Computed values

[r2SCAN meta-GGA] IrO2 (P42/mnm): lattice parameter a = 4.487 Å, c-axis length = 3.162 Å, density ρ = 11.70 g/cm³, average nearest-neighbor distance = 1.959 Å [experiment: a = 4.49, c = 3.14 Å (rutile), density = 11.7 g/cm³]